| Formula | Case | Theory | Remark | lg of the substrate-to-substrate uptake rate ratio, W(110) divided by SiO2, T = 150 °C | lg of the substrate-to-substrate uptake rate ratio, W(110) divided by SiO2, T = 250 °C | lg of the substrate-to-substrate uptake rate ratio, W(110) divided by SiO2, T = 350 °C |
|---|---|---|---|---|---|---|
| bare W(110) vs. a-SiO2 (4.1 OH/nm²) | initial uptake of HfCl4 after the inhibitor 3-hexyne (100 Pa; a layer with a one-molecule gap in each cell wherever it stays), precursor at 10 Pa | transition-state theory on r²SCAN+rVV10 (no better than guessing on published processes) | this method missed its lab check on sticking probabilities; first steps on ideal surfaces, not a film's selectivity; one patch of a glass that a learned potential made; the slab has a lower form; this approach missed its lab check on selectivity; uptake on W(110) is rough | -0.3 | -0.9 | -1.8 |